First-principles data

[r2SCAN+rVV10] silicon-rich amorphous SiN:H containing 13 at.% hydrogen (modeled as Si52N56H16), reaction Si-H + NH3 → Si-NH2 + H2 of one molecule with one Si-H bond, at one 1.49 Å bond picked for a low product, with the attacked Si bonded to 1 H, 2 N and 1 Si, and the leaving H to 1 Si, at the transition state (remark: the glass is a bond-switching model): imaginary wavenumber with the rest of the glass held still = 1261 cm-1, distance from the attacked Si to the leaving H = 1.82 Å, distance from the attacked Si to the molecule's N = 1.85 Å, distance from the molecule's N to the transferred H = 1.31 Å, distance from the leaving H to the transferred H = 1.02 Å
[r2SCAN+rVV10] amorphous-phase TiSi2O6, reaction Si-O + H2O → Si-OH + H-O of one molecule with one Si-O bond, at one 1.61 Å bond picked as typical, with the attacked Si bonded to 4 O, and the leaving O to 1 Si and 1 Ti at an angle of 139° to the bond, at the transition state (remark: a learned potential made the glass; other bonds change too; the attacked bond doesn't fully break; a higher saddle may lie on the way): imaginary wavenumber with the rest of the glass held still = 185 cm-1, distance from the attacked Si to the leaving O = 1.72 Å, distance from the attacked Si to the molecule's O = 2.48 Å, distance from the molecule's O to the transferred H = 2.24 Å, distance from the leaving O to the transferred H = 0.98 Å
[r2SCAN+rVV10] amorphous-phase GeSe, reaction Ge-Se + CH3OH → Ge-OCH3 + H-Se of one molecule with one Ge-Se bond, at one 2.4 Å bond picked as typical, with the attacked Ge bonded to 2 Se and 2 Ge, and the leaving Se to 2 Ge at an angle of 96° to the bond, at the transition state (remark: a learned potential made the glass): imaginary wavenumber with the rest of the glass held still = 811 cm-1, distance from the attacked Ge to the leaving Se = 2.55 Å, distance from the attacked Ge to the molecule's O = 1.95 Å, distance from the molecule's O to the transferred H = 1.49 Å, distance from the leaving Se to the transferred H = 1.62 Å
[r2SCAN+rVV10] amorphous-phase In2O3, reaction In-O + NH3 → In-NH2 + H-O of one molecule with one In-O bond, at one 2.1 Å bond picked for a low transition state, with the attacked In bonded to 5 O, and the leaving O to 4 In at angles of 109°, 122° and 123° to the bond, at the transition state (remark: a learned potential made the glass; other bonds change too; leaves out any barrier to the bond's final parting): imaginary wavenumber with the rest of the glass held still = 319 cm-1, distance from the attacked In to the leaving O = 2.36 Å, distance from the attacked In to the molecule's N = 2.58 Å, distance from the molecule's N to the transferred H = 1.24 Å, distance from the leaving O to the transferred H = 1.18 Å
[r2SCAN+rVV10] Si28B6P4O75 model of BPSG with three B and two P for every 14 Si, reaction P=O + H2 → P(H)-OH of one molecule with one P=O bond, at one 1.45 Å bond picked as typical, with the attacked P bonded to O at 1.45, O at 1.56, O at 1.56 and O at 1.58 Å, and the double bond's O to 1 P, at the transition state (remark: the glass is a bond-switching model): imaginary wavenumber with the rest of the glass held still = 1159 cm-1, distance from the attacked P to the double bond's O = 1.54 Å, distance from the attacked P to the molecule's attacking H = 2.00 Å, distance from the molecule's attacking H to the transferred H = 1.20 Å, distance from the double bond's O to the transferred H = 1.11 Å
[r2SCAN+rVV10] amorphous-phase La2Hf2O7, reaction Hf-O + H2 → Hf-H + H-O of one molecule with one Hf-O bond, at one 2.15 Å bond picked for a low transition state and for a low product, with the attacked Hf bonded to 6 O, and the leaving O to 2 Hf and 2 La at angles of 90°, 123° and 126° to the bond, at the transition state (remark: a learned potential made the glass; other bonds change too): imaginary wavenumber with the rest of the glass held still = 383 cm-1, distance from the attacked Hf to the leaving O = 3.77 Å, distance from the attacked Hf to the molecule's attacking H = 2.41 Å, distance from the molecule's attacking H to the transferred H = 0.87 Å, distance from the leaving O to the transferred H = 1.47 Å
[r2SCAN+rVV10] amorphous SiOCN with 11 at.% H (Si40O40N18C10H14 model), reaction Si-C + H2S → Si-SH + H-C of one molecule with one Si-C bond, at one 1.88 Å bond picked as typical, with the attacked Si bonded to 2 O, 1 N and 1 C, and the leaving C to 2 H and 2 Si at angles of 106°, 106° and 129° to the bond, at the transition state (remark: the glass is a bond-switching model): imaginary wavenumber with the rest of the glass held still = 774 cm-1, distance from the attacked Si to the leaving C = 2.19 Å, distance from the attacked Si to the molecule's S = 2.62 Å, distance from the molecule's S to the transferred H = 1.74 Å, distance from the leaving C to the transferred H = 1.28 Å
[r2SCAN+rVV10] amorphous Hf2Si2O5N2, reaction Hf-O + HCl → Hf-Cl + H-O of one molecule with one Hf-O bond, at one 2.02 Å bond picked for a low transition state, with the attacked Hf bonded to 3 O and 2 N, and the leaving O to 1 Si and 1 Hf at an angle of 104° to the bond, at the transition state (remark: a learned potential made the glass; the attacked bond doesn't fully break): imaginary wavenumber with the rest of the glass held still = 240 cm-1, distance from the attacked Hf to the leaving O = 2.06 Å, distance from the attacked Hf to the molecule's Cl = 3.03 Å, distance from the molecule's Cl to the transferred H = 1.30 Å, distance from the leaving O to the transferred H = 1.96 Å
[r2SCAN+rVV10] amorphous Nb2O5, reaction Nb-O + HF → Nb-F + H-O of one molecule with one Nb-O bond, at one 2 Å bond picked as typical, with the attacked Nb bonded to 6 O, and the leaving O to 2 Nb at an angle of 163° to the bond, at the transition state (remark: a learned potential made the glass; other bonds change too; the attacked bond doesn't fully break): imaginary wavenumber with the rest of the glass held still = 463 cm-1, distance from the attacked Nb to the leaving O = 2.23 Å, distance from the attacked Nb to the molecule's F = 2.71 Å, distance from the molecule's F to the transferred H = 1.18 Å, distance from the leaving O to the transferred H = 1.23 Å
[r2SCAN+rVV10] hydrogenated amorphous Si network (H12Si108) in which 10% of the atoms are H, reaction Si-H + H2S → Si-SH + H2 of one molecule with one Si-H bond, at one 1.5 Å bond picked for a low product, with the attacked Si bonded to 1 H and 3 Si, and the leaving H to 1 Si, at the transition state (remark: a learned potential made the glass): imaginary wavenumber with the rest of the glass held still = 1011 cm-1, distance from the attacked Si to the leaving H = 1.67 Å, distance from the attacked Si to the molecule's S = 2.59 Å, distance from the molecule's S to the transferred H = 1.53 Å, distance from the leaving H to the transferred H = 1.12 Å
[r2SCAN+rVV10] amorphous silicon oxycarbide with 9% C and no H (modelled as Si42C10O64), reaction Si-C + CH3OH → Si-OCH3 + H-C of one molecule with one Si-C bond, at one 1.95 Å bond picked as typical, with the attacked Si bonded to 2 O and 2 C, and the leaving C to 4 Si at angles of 96°, 103° and 127° to the bond, at the transition state (remark: the glass is a bond-switching model): imaginary wavenumber with the rest of the glass held still = 1117 cm-1, distance from the attacked Si to the leaving C = 2.49 Å, distance from the attacked Si to the molecule's O = 1.79 Å, distance from the molecule's O to the transferred H = 1.16 Å, distance from the leaving C to the transferred H = 1.44 Å
[r2SCAN+rVV10] amorphous SiO_x (x = 1.5) in a supercell of composition Si44O66, reaction Si-Si + HCl → Si-Cl + H-Si of one molecule with one Si-Si bond, at one 2.31 Å bond picked as typical, with the attacked Si bonded to 1 O and 3 Si, and the leaving Si to 3 O and 1 Si at angles of 105°, 111° and 116° to the bond, at the transition state (remark: the glass is a bond-switching model; other bonds change too): imaginary wavenumber with the rest of the glass held still = 722 cm-1, distance from the attacked Si to the leaving Si = 2.54 Å, distance from the attacked Si to the molecule's Cl = 2.75 Å, distance from the molecule's Cl to the transferred H = 1.84 Å, distance from the leaving Si to the transferred H = 1.83 Å